At the PBE0-D3(BJ) level, the gas-phase reaction GeH2(NMe3) → GeH2 + NMe3 shows a Ge-L bond length in the reactant (L = leaving ligand, bound through N) of 2.159 angstrom, a total Wiberg-Mayer bond index to the leaving ligand of 0.51, a compliance-based force constant of the bond that breaks of 100 N/m, a Q_Bader(L), L = leaving ligand, reactant geometry of 0.12 e and an electronic dissociation energy to unrelaxed fragments of 136 kJ/mol. According to DD-PBE0, O interstitial in an amorphous Ga-Zn mixed oxide (Ga:Zn = 1:2 by moles of metal) (at a site where it rests at charge 0 as a peroxide ion, with O bonded to Zn at 1.97 Å, Ga at 2.21 Å, Zn at 2.24 Å, and O bonded to Zn at 1.93 Å, Zn at 2.00 Å, Fermi level at the conduction band minimum, against ½O2) (remark: a learned potential made the glass; not checked against measurements, and a related check on crystals missed; one site in one model) has a formation energy at charge 0 of 1.00 eV. According to HSE06, a N atom occupying an O lattice site in monoclinic hafnium dioxide (charge +2, spin 1/2, on the O site with 3 Hf at a mean 2.08 Å, about C1 symmetry, nucleus: Hf with 6 O at 2.05 to 2.23 Å and 1 N at 2.24 Å, 2.24 Å from the atom with the most spin) has a Voronoi atomic spin population ρ of -0.005 electrons, a p-orbital spin population in the atom's PAW sphere of -0.001 electrons and an integrated d spin density inside the atomic PAW sphere of -0.006 electrons. At the LAK on r²SCAN geometries level, a Ga atom (bonded to 4 O; 3.42 Å from the defect) (the higher in coupling of 2 such) at interstitial H (charge +1; as a hydroxyl; nearest metals Ga at 2.3 Å, Zn at 2.6 Å, Zn at 2.7 Å, Ga at 2.9 Å and In at 3.1 Å) in a-InGaZnO₄ at a low density of 5.53 g/cm³ (remark: such values missed their lab check; a learned potential made the glass) shows a ⁷¹Ga C_Q of 22.3 MHz. At the r²SCAN+rVV10//rev-vdW-DF2 level, F–H bond scission in adsorbed HF on Ru(0001) with a F precoverage of 9.8 × 10^14 cm⁻² (slab cell with a surface area of 1.02 nm²) (remark: not checked against measurements; an adsorbed state may be short-lived) shows a reaction energy with each species adsorbed separately of 0.45 eV. According to B3LYP-D4/C-PCM, the aqueous cleavage of the Si-O bond of SiF2-O in the ring SiF2O(SiH2O)4 (a cluster model of SiO2) by H3PO4 (extra explicit waters: 3, etchant: 1 M, mechanism: associative) (remark: this method missed its lab check) has a Gibbs free energy rise ΔG (25 °C, between the two barrier-defining points of ωB97M-V) of 43.2 kJ/mol. According to HSE06-D3(BJ)//r²SCAN+rVV10, the reaction C5H15N2OSi* + H* → C5H16N2OSi at a full inhibitor layer of tris(dimethylamino)(methyl)silane (bound by SiMe(NMe2)3 + H* → SiC5H15N2* + C2H7N; 0.7 per nm²) on methylated amorphous SiO2 (a model of SiOCH), with 2.8 Si-CH3 and 1.4 OH per nm² (1.45 nm² cell) (remark: r2SCAN+rVV10 missed its lab check on layers' densities and losses; a higher saddle may lie on the way; from a constrained structure, not a true saddle; one patch of a glass that a learned potential made; the saddle may be that of another motion; the slab may have a lower form) has an activation barrier of 6.24 eV. At the RPBE//r²SCAN+rVV10 level, the reaction BuNH2 → C4H10N* + H* (by N-H scission; BuNH2 = butylamine) on bare W(110) (1.13 nm² cell) (remark: not checked against measurements) shows a reaction energy from the separated reactants to the adsorbed products of -1.03 eV. At the optB88-vdW//r²SCAN+rVV10 level, the reaction O-H* + Ru(PhEt)(Et-chd) → O-Ru(PhEt)(Et-chd·H)* (Ru(PhEt)(Et-chd) = (1-ethyl-1,4-cyclohexadiene)(ethylbenzene)ruthenium) on β-Si₃N₄(0001) surface with OH and NH densities of 6.0 and 6.0 nm⁻², respectively (in-plane cell area 1.50 nm²) (remark: r2SCAN+rVV10 missed its lab check on barriers; a lower path may exist; the slab has a lower form) shows an E_TS − E_IS, with the adsorbed state as initial state (IS) of 0.97 eV and an apparent barrier (transition state vs. separated reactants) of -0.08 eV. At the r²SCAN+rVV10 level, HF-adsorbed MgO(100) (surface density 0.7 HF nm⁻², no preadsorbed species) (1.41 nm² slab cell) shows a ΔE_vac vs. the unmodified surface (referenced to the potential deep in the slab) of 0.52 eV. At the r²SCAN + Landauer transport level, the Σ3 (111) symmetric tilt grain boundary about the [1-10] axis in CsCl-type NiAl, with Cl substituting for Al (boundary loaded with 3.52 solute atoms per nm²) (remark: this method missed its lab check on pure metals' clean boundaries; the solute changed the boundary's structure; may not be converged) shows a ΔRA relative to the clean boundary of 0.517 fΩ m², a RA of 1.22 fΩ m², a mean probability of electron backscattering at the interface of 56.8 % and a specific Landauer conductance (per unit area) of 0.4669 ×10¹⁵ S/m². At the LAK on r²SCAN geometries level, a Ga atom (bonded to 5 O; to 4 O without the defect; 3.95 Å from the defect) at an O vacancy (charge 0; the missing O was bonded to 3 Ga; nearest metals Ga at 1.5 Å, Ga at 1.7 Å, Ga at 2.2 Å, Ga at 3.3 Å and Ga at 3.5 Å) in non-crystalline Ga₂O₃ (remark: such values missed their lab check; a learned potential made the glass) shows a ⁷¹Ga C_Q of 10.9 MHz. According to r²SCAN-D4//ωB97X-D3(BJ), the gas-phase reaction e + HN₃ → N₂H + N⁺ + 2e (parent molecule: hydrazoic acid) has a 0 K thermochemical threshold energy of 19.33 eV. At the LAK on r²SCAN geometries level, an In atom (bonded to 6 O; 2.17 Å from the defect) at an O vacancy (charge 0; the missing O was bonded to 1 In and 3 Zn; nearest metals Zn at 1.8 Å, Zn at 1.8 Å, Zn at 1.8 Å, In at 2.2 Å and Zn at 3.1 Å) in amorphous In-Zn mixed oxide with a molar In-to-Zn ratio of 1:3 (remark: such values missed their lab check, which had only other elements; a learned potential made the glass; includes a lasting rearrangement of the glass) shows a C_Q(¹¹⁵In) of -135 MHz. According to ωB97M-V with measured sublimation enthalpies, the reaction Ir(CH2CHCHCH2)Cp(g) + N2H4(g) → Ir(s) + 9/2 C2H2(g) + 3 H2(g) + N2(g) (remark: this method missed its lab check) has a 298 K reaction enthalpy of 7.49 eV. According to scalar-relativistic ωB97M-V, an isolated pair of neutral Ar and Tc atoms (lowest electronic state found, head-on collision, by centre-of-mass energy) (remark: not checked against measurements) has a r_min at 1 eV of 2.300 angstrom, a r_min at 3 eV of 1.951 angstrom, a r_min at 10 eV of 1.625 angstrom, a r_min at 30 eV of 1.340 angstrom, a r_min at 100 eV of 1.040 angstrom and a r_min at 300 eV of 0.805 angstrom. According to rev-vdW-DF2, an ordered monolayer of the thiol C11H24S (R-SH → RS* + ½ H2, R = undecyl) on bare Pt(111) surface (coverage 4.28 molecules nm⁻², 2 per surface cell) (remark: this kind of calculation missed its lab check) has a monolayer thickness (top atom of the uncoated surface to top atom of the molecules, excluding H) of 12.8 angstrom. At the r²SCAN+rVV10 level, wurtzite AlN with 16.7% Zn and 16.7% Zr on the cation sublattice ((0001) epitaxial film, -3% biaxial strain, alloy modeled by one Al₃₂Zn₈Zr₈N₄₈ SQS) shows a mean Bader net atomic charge on aluminum of 2.50 e, a mean Bader net atomic charge on zinc of 1.08 e, a mean Bader net atomic charge on zirconium of 2.27 e and a mean Bader net atomic charge on nitrogen of -2.22 e. At the r²SCAN level, the (311) surface of cobalt disilicide (CoSi₂) in Fm-3m (fluorite-type structure, 16.0 Å slab, relaxed in the 1×1 cell, cut between atomic planes 0.40 Å apart, with Co outermost on one side and Si on the other, on the side cut with Co outermost, for the Co atom 2.01 Å below the outermost atom) (remark: may be of another magnetic state; r2SCAN probably overstates the clean faces' magnetism) shows an outward displacement from the ideal bulk position of -2.38 angstrom, an in-plane shift Δr_∥ from the bulk lattice site of 1.14 angstrom, a net Bader charge of -0.36 e and a shortest Co-Si interatomic distance of 2.363 angstrom. At the r²SCAN+rVV10 level, Cr adatom on free-standing 1H-WSe₂ monolayer with a WSe_3 vacancy cut from the upper face, one W removed with three of its Se neighbours (saddle-point geometry for through-sheet diffusion) shows an atom height above the monolayer mid-plane of -0.28 angstrom, a Bader charge of Cr of 0.86 e, a Hirshfeld magnetic moment of Cr of 3.17 μ_B, a total spin moment of the cell of 2 μ_B, a nearest-neighbor Cr–Se distance of 2.41 angstrom and a nearest-neighbor Cr–W distance of 2.95 angstrom. At the scalar-relativistic Hartree-Fock level, an isolated pair of neutral Zr and Hg atoms (lowest electronic state found, head-on collision, by centre-of-mass energy) (remark: not checked against measurements) shows a r_min at 1000 eV of 0.733 angstrom and a r_min at 3000 eV of 0.533 angstrom. According to ωB97M-V/SMD//B3LYP-D4, Si–O bond cleavage in Si(OSiH₃)₃-OH (a cluster model of SiO₂) by aqueous NH₂OH attacking through its O atom (extra explicit waters: 3, etchant: 1 M, mechanism: associative) (remark: this method missed its lab check) has a Gibbs free energy of activation ΔG‡ at 25 °C for the greatest climb from the reactants or any previously reached minimum of 76.9 kJ/mol, a log10 of the per-bond transition state theory rate in s⁻¹ at 25 °C in 1 M etchant of -0.7 and an Eyring log(k_2/M⁻¹ s⁻¹) per bond at 25 °C and infinite dilution of -0.7. At the rev-vdW-DF2 level, an isolated Au adatom on a freestanding 2H-phase MoS₂ monolayer biaxially stretched by 2% shows a most stable charge state for E_F at midgap of 0.00 e. According to PBE0-D3(BJ), gaseous SiCl3CH3 has a dipole moment μ of 1.97 D, a HOMO eigenvalue of -9.18 eV, a calculated HOMO-LUMO gap (E_LUMO − E_HOMO) of 8.76 eV, a zero-point vibrational energy (ZPVE) of 111.7 kJ/mol and a standard-state entropy at 298 K of 350 J/(mol K).